When monoclinic AuCsSe2S [C2/c] is calculated with DFT-r2SCAN, the calculated smallest direct gap is 1.879 eV.

When monoclinic wolframite-type cupric tungstate is calculated with AM05 (remark: not the ground state; doubtful: the smearing may have much effect on the result), the calculated band gap is 0.00 eV. Experimentally, CuWO4 (phase not stated) has a band gap of 2.3 eV (approximate, n-type).